1. gas-phase dissociative ionization e⁻ + V(NHMe)4 → V(NHMe)3 + NHMe⁺ (rearranged) + 2 e⁻: r²SCAN-D4//ωB97X-D3(BJ) (remark: not checked against measurements) thermodynamic threshold energy at 0 K 9.44 eV
2. homogeneous gas-phase protolytic reaction between SiH2Cl2 and CH3CH2OH producing SiHCl2OCH2CH3 and H2: ωB97M-V//ωB97X-D3(BJ) transmission coefficient κ (Eckart tunneling, highest TS, 100 °C) 4.1, transmission coefficient κ (Eckart tunneling, highest TS, 200 °C) 2.2, transmission coefficient κ (Eckart tunneling, highest TS, 300 °C) 1.7, transmission coefficient κ (Eckart tunneling, highest TS, 400 °C) 1.4
3. layered hexagonal (held flat) ZnO with Ga on 8.33% of the cation sites and compensating vacancies on 4.17% of the cation sites, stress-free, one quasi-random Zn42Ga4O48 cell: r²SCAN (remark: not checked against measurements) energy relative to the wurtzite phase 93.0 meV per formula unit
4. Si0.5Ge0.5(100)-(2×1), with one Cl on each dimer atom, etch step H(g) → H (on the site's neighbour Ge), with the surface's Si-Ge parted (the first reaction of H• near the Si-Ge back bond of (*Ge)2SiCl2; once the site has reacted with 1 Cl2), near the site: one Ge that starts bonded to Si at 2.37, Si at 2.39, Si at 2.42 and Ge at 2.47 Å, 1.22 nm² cell: rev-vdW-DF2//r²SCAN+rVV10 (remark: r2SCAN+rVV10 missed its lab check on barriers; another bond may react more easily; includes the strain of a crowded layer; one random arrangement of the alloy; semilocal DFT tends to lower or remove radicals' barriers; the saddle may be that of another motion) activation barrier relative to the adsorbed reactants 0.03 eV, barrier height relative to the separated reactants -0.03 eV, backward barrier 1.17 eV, overall activation energy (maximum energy increase from any state to any subsequent state) 0.03 eV
5. clean Ge(100)-p(2×2) with buckled dimers, C atom (bonded to H, N and C; C-N 1.34 Å, C-C 1.41 Å) of intact adsorbed pyrrole, adsorption density 0.78 nm⁻²: r²SCAN on r²SCAN+rVV10 geometries ground-state partial charge on C from Bader analysis 0.39 e
6. NiAl (space group Pm-3m), N at a vacancy of Ni near Ni on Al's site: PBEsol + defect scattering theory (remark: not checked against measurements) residual resistivity increase per at.% of defects, dilute limit 17.1 μΩ cm per at.%
7. rhodium aluminide (RhAl) (space group Pm-3m), vanadium on the Al site, chemical potentials bounded by the elemental phases or spontaneous vacancy formation, competing compounds not considered: r²SCAN (remark: not checked against measurements) heat of solution of bulk vanadium at the Rh-rich limit -0.45 eV, heat of solution of bulk vanadium at the Al-rich limit 1.34 eV
8. non-crystalline HfO2 bearing 6.7 surface OH groups per nm², reaction O-H* + Si2Cl6 → O-Si(SiCl3)Cl2* + HCl (first ligand exchange; SiCl3 = trichlorosilyl), 1.19 nm² surface cell: r²SCAN+rVV10 (remark: one patch of a glass that a learned potential made; other bonds change too; the saddle covers only part of the step; so low a frequency is only rough) lower bound on the imaginary frequency of the transition state 71 1/cm
9. AlN(0001) with ¾ ML of F (1 ML = one per top Al), etch step *AlF + HF(g) → *AlF-F + H (on 1 N) (HF splitting its H-F bond), at a site with one Al that starts bonded to F at 1.67, N at 1.91, N at 1.93 and N at 1.93 Å, 1.00 nm² cell: RPBE//r²SCAN+rVV10 (remark: not checked against measurements; a higher saddle may lie on the way; the polar slab has an unscreened field; the saddle covers only a later part of the step; the saddle covers only part of the step) backward barrier 0.78 eV
10. reaction Rh(MeCp)(chd)* + O* → Rh(cyclo[C(CH2)CHCHCHCH])(chd)* + OH* on Rh(100), chd: 1,3-cyclohexadiene: harmonic transition-state theory on optB88-vdW//rev-vdW-DF2 (remark: the same calculation in rev-vdW-DF2 missed its lab check on barriers; an adsorbed state has a lower form, perhaps behind a barrier) base-10 logarithm of the per-site forward rate constant in s⁻¹ at 200 °C and unit coverages 4.6, base-10 logarithm of the per-site forward rate constant in s⁻¹ at 300 °C and unit coverages 5.9, base-10 logarithm of the per-site forward rate constant in s⁻¹ at 400 °C and unit coverages 6.8
11. Si(111), with one Cl on each top Si atom, etch step (*Si)3SiCl + H(g) → (*Si)2SiHCl + *Si• (H• breaking the Si-Si back bond), 1.15 nm² cell: HSE06-D3(BJ)//r²SCAN+rVV10 with a CCSD(T) cluster correction (remark: this method missed its lab check on barriers; semilocal DFT tends to lower or remove radicals' barriers; the saddle may be that of another motion) activation barrier relative to the adsorbed state 0.30 eV, TS energy relative to separated reactants 0.29 eV, barrier height for the reverse reaction 0.75 eV, overall energy barrier (largest energy rise from any state to any later state) 0.30 eV
12. N2O(ads) → NO(ads) + N(ads) on Mo(110) at a PhEt precoverage of 1.7 nm⁻², 1.75 nm² cell, PhEt: ethylbenzene: r²SCAN+rVV10//rev-vdW-DF2 (remark: the same calculation in rev-vdW-DF2 missed its lab check on clean surfaces' barriers; the search may have missed a lower arrangement of the layer; the clean surface's cell may differ in width; the clean surface's value is doubtful) change in transition-state energy from the clean surface, with both energies relative to the gas -0.08 eV
13. free-standing (101) slab of tetragonal (P42/nmc) ZrO2 with 6 cation layers, Miller indices referred to the 3.6 × 3.6 × 5.2 Å cell, 2 H2O per face, 2 Al_Zr + 1 V_O per 45 Å² surface cell, dopants in the middle layers: r²SCAN+rVV10 (remark: not checked against measurements; the doped film is only metastable) average effective coordination number of Al 4.75, mean Al–ligand bond length 1.878 Å, mean Bader charge qB of aluminum 2.51 e, closest Al···Al contact distance 3.25 Å, minimum distance between Al and the oxygen vacancy 2.42 Å, mean change of the bond vectors well away from the dopants 0.14 Å
14. tetragonal (P42/nmc) HfO2 with Sr on 3.12% of the cation sites and Nb on 6.25% of the cation sites, stress-free, one quasi-random Hf29Nb2SrO64 cell: r²SCAN+rVV10 (remark: the tetragonal cell is distorted, and is tetragonal only on average) Q_Bader(Nb), mean 2.87 e, Q_Bader(Hf), mean 2.74 e, Q_Bader(Sr), mean 1.59 e, Q_Bader(O), mean -1.36 e
15. reaction Al(CH3CH(CH2)CH3)(iPr-amd)* → Al(CH3CH(CH2)CH3)* + iPr-amd* on Al/Cu-terminated θ-CuAl2(101), iPr-amd: N,N'-diisopropylacetamidinate: harmonic transition-state theory on optB88-vdW//rev-vdW-DF2 (remark: the same calculation in rev-vdW-DF2 missed its lab check on barriers; the barrier may be too low, as DFT didn't follow the whole path) log10 kf(200 °C) in s⁻¹ 0.8, log10 kf(300 °C) in s⁻¹ 3.0, log10 kf(400 °C) in s⁻¹ 4.5, log10 kb (s⁻¹ per site, unit coverages) at 300 °C 6.4
16. diamond(100)-(2×1), with one H on each dimer atom, after replacing 4.0 H per nm² by Br, surface unit cell of 1.01 nm²: r²SCAN+rVV10 (remark: from a provisional projection) baseline mean ICOHP per surviving C–C back bond, prior to modification, surface C that goes on to bond 1 added Br -10.07 eV, final-state average ICOHP of the unbroken back bonds to C of surface C atoms having 1 added Br neighbours -10.29 eV
17. 4H-silicon carbide, complex of F on the C site and vanadium on the Si site, 4H polytype, charge +3, spin 1/2, on the quasi-cubic site of C and the quasi-cubic site of Si, about C1 symmetry, nucleus: C with 3 Si at 1.86 to 1.89 Å and 1 V at 1.91 Å, 1.91 Å from the atom with the most spin: r²SCAN on HSE06 geometries net unpaired spin inside the atomic Voronoi polyhedron -0.010 electrons
18. Au/Ag(111) (single adatom, B step, triangular microfacet): GGA-PBEsol (remark: the same calculation in r2SCAN+rVV10 missed its lab check on barriers) hopping activation energy on the upper side of the step, on the terrace 0.085 eV, ledge diffusion barrier, hopping at the foot of the step 0.444 eV, hopping barrier for interlayer transport down the step, measured from the upper-edge site 0.397 eV, Ehrlich–Schwöbel barrier via hopping (saddle-point energy at the step minus that on the terrace) 0.251 eV, step-descent barrier by exchange, from the upper step edge 0.188 eV, Ehrlich-Schwoebel (ES) barrier, exchange mechanism, as descent saddle minus terrace saddle 0.042 eV
19. ordered Hf0.5Zr0.5O2 (space group Pc), Sb_Hf defect, net magnetization 0 μB (q = +1), 1 μB (q = 0): HSE (remark: one charge is never the lowest (negative U); such values missed their lab check) relaxation energy in charge state +1, from the equilibrium geometry of charge state 0 1.48 eV, dimensionless Huang–Rhys coupling constant S for the defect relaxing in charge state +1 from its charge 0 geometry 32, effective phonon frequency ħΩ for charge state +1 in the +1/0 configuration coordinate diagram 41 meV, relaxation energy in charge state 0, from the equilibrium geometry of charge state +1 1.52 eV, dimensionless Huang–Rhys coupling constant S for the defect relaxing in charge state 0 from its charge +1 geometry 38, effective phonon frequency ħΩ for charge state 0 in the +1/0 configuration coordinate diagram 36 meV
20. amorphous ternary oxide containing indium and zinc in a mole ratio of 1 to 1, H atom (of a hydroxyl; nearest O at 1.007 and 1.62 Å; its O has In at 2.12 Å (which has 6 O), In at 2.18 Å (6 O)) at interstitial H (charge -1; as a hydroxyl; nearest metals In at 2.5 Å, In at 2.7 Å, In at 2.8 Å, In at 2.8 Å and In at 3.1 Å): LAK on r²SCAN geometries (remark: such values missed their lab check, which had only other elements; a learned potential made the glass; it may ionize in a larger cell; metals trap two of the electrons, and in HSE06 such forms are almost never as stable as charge +1) ²H QCC (C_Q) 0.174 MHz, quadrupolar asymmetry 0.09
21. alpha-aluminum oxide, Ge_Al–N_O pair, energetically preferred configuration in each charge state: HSE (remark: not checked against measurements) E(+1/0) - E_VBM 1.97 eV, pressure coefficient of the (+1/0) transition level relative to the valence band maximum -3 meV/GPa, shift per unit pressure of the (+1/0) trap depth measured from the conduction band edge, EC − ET 54 meV/GPa
22. monoclinic zirconium dioxide, C_O–Ca_Zr pair, charge -1, spin 1/2, on the O site with 3 Zr at a mean 2.09 Å, about C1 symmetry, nucleus: O with 1 C at 1.44 Å and 3 Zr at 2.22 to 2.25 Å, 1.44 Å from the atom with the most spin: r²SCAN on HSE06 geometries eQV_zz/h at the ¹⁷O nucleus -6.87 MHz, net unpaired spin inside the atomic Voronoi polyhedron 0.077 electrons
23. wurtzite gallium nitride, Zn_Ga–Zn_Ga pair, charge -1, spin 1/2, about Cs symmetry, nucleus: Ga with 4 N at 1.93 to 1.96 Å, 4.91 Å from the atom with the most spin, mean of 2 alike: HSE (remark: the isotropic part lacks core polarization) gallium-69 hyperfine parameter along the principal axis of weakest coupling -6.40 MHz, gallium-69 hyperfine parameter along the principal axis of second-strongest coupling -14.3 MHz, largest-magnitude principal value of the ⁶⁹Ga hyperfine tensor -15.1 MHz
24. amorphous SiO2 surface carrying 4.1 × 10¹⁴ OH/cm², band of the bend of OH bonded to Si (mixed with the motion of the slab's own bonds; the lower in wavenumber of 2 such; one mode per cell) at the reacting site before the step O-H* + SiH2I2 → O-SiH2I* + HI, 1.5 nm² supercell: GGA-PBEsol (remark: such values missed their lab check in r2SCAN+rVV10; one small patch, and a learned potential made the glass; less sure, as it couples to atoms that were held) harmonic frequency ω 812 1/cm
25. gas-phase abstraction Mo((CH3)3CN)2(N(CH3)2)2 + CH3 → Mo((CH3)3CN)2(CH3NCH2)(N(CH3)2) + CH4: transition-state theory with Eckart tunneling on PW6B95-D3(BJ)//ωB97X-D3(BJ) (remark: not checked against measurements) log₁₀ of the rate coefficient in cm³ molecule⁻¹ s⁻¹ at 100 °C in the high-pressure limit -16.1, log₁₀ of the rate coefficient in cm³ molecule⁻¹ s⁻¹ at 200 °C in the high-pressure limit -15.6, log₁₀ of the rate coefficient in cm³ molecule⁻¹ s⁻¹ at 300 °C in the high-pressure limit -15.2, log₁₀ of the rate coefficient in cm³ molecule⁻¹ s⁻¹ at 400 °C in the high-pressure limit -15.0
26. reaction AlH3(N(CH3)3)* → AlH2(N(CH3)3)* + H* on Al-terminated Al3Ta(110) precovered with 17.9 Ta per nm², 1.4 nm² surface supercell: RPBE//rev-vdW-DF2 (remark: a bond is so stretched that an adsorbate may be little more than its pieces; an adsorbed state may be short-lived; it may split as it lands; no saddle, as the path falls straight to the products) top of the proposed energy profile, referenced to the adsorbed reactant 0.09 eV
27. clean NiSi(010) (Pnma setting, b the shortest axis), C atom (bonded to H and 2 C, and to Ni of the surface; one of 2 alike) of adsorbed MgCp2 (with a ligand detached from its metal), adsorption density 0.89 nm⁻²: r²SCAN on r²SCAN+rVV10 geometries (remark: the thin slab distorts; the surface is metastable, as it has a lower form; partly dissociated, with a bond stretched by over 18%; at best metastable, as a reacted form is lower) ground-state partial charge on C from Bader analysis -0.07 e, Bader charge of C with the core hole (hole charge included) -1.24 e, adsorbate Bader electron gain in the core-hole state (overstates charge transfer) 0.75, max–min spread in initial-state C 1s chemical shifts among like atoms 0.19 eV
28. clean Au(111), ordered monolayer of the phosphonic acid C6H6F9O3P (R-PO(OH)2 → RPO3H* + ½ H2, R = 1H,1H,2H,2H-perfluorohexyl), 2.75 molecules/nm², 1 per cell: rev-vdW-DF2 (remark: not checked against measurements; without the herringbone reconstruction) per-molecule reaction energy ΔEr (from the uncoated surface and gaseous reactant, ΔEr < 0 favorable) -0.79 eV, area-normalized reaction energy with respect to the uncoated substrate and the vapor (negative values favorable) -2.2 eV/nm², bare-substrate work function 5.48 eV
29. amorphous InGaZnO4 surface carrying 6.9 × 10¹⁴ OH/cm², band of the symmetric C-H stretch of CH3 bonded to Ga (one mode per cell) at the reacting site after the step O-GaMe2* + H2O → O-GaMe(OH)* + CH4 (earlier: GaMe3 binds at O-H and loses Me as CH4), 1.2 nm² supercell: GGA-PBEsol (remark: not checked against measurements; one small patch, and a learned potential made the glass; the product may have lower forms) IR intensity per cell with the field normal to the surface 3.9 km/mol
30. amorphous In-Ga oxide (In:Ga = 1:5), Ga atom (bonded to 4 O and 1 H; to 5 O without the defect; 1.93 Å from the defect) at interstitial H (charge -1; as H on metal; nearest metals Ga at 1.6 Å, Ga at 1.9 Å, Ga at 2.6 Å, Ga at 2.9 Å and Ga at 3.0 Å): r²SCAN (remark: such values missed their lab check; a learned potential made the glass; usually not the lowest form at this charge) ⁷¹Ga quadrupole coupling C_Q (eQV_zz/h) 20.1 MHz, quadrupolar asymmetry 0.13
31. tantalum (Ta) (space group Im-3m), Cr substituting for Ta at a ⟨100⟩ edge dislocation, b = ⟨100⟩, ξ ∥ ⟨011⟩, (011) glide plane, defect repeated periodically every 9.3 Å along the line: GGA-PBEsol nearest-neighbor distance of Cr at the dislocation core 2.52 Å, Löwdin atomic charge of Cr at the dislocation core 0.30 e, core-centre distance of the minimum-energy site 1.3 Å, Voronoi excess volume of its most favourable core site before segregation -9.6 %
32. InAs:Pb (F-43m, [Pb] = 1.1×10²¹ cm⁻³, 6.25% of the In sublattice), periodically repeated neutral impurity, at the pure host's r2SCAN+rVV10 lattice constants, SOC not included: r²SCAN (remark: not checked against measurements; the doped cell's gap is inverted; its carriers are neither clearly free nor bound) scattering potential of the dopant for conduction electrons (product of cell volume and r.m.s. matrix element, wave vector change 1.03 Å⁻¹, 1.19 eV from the band edge) 170 eV Å³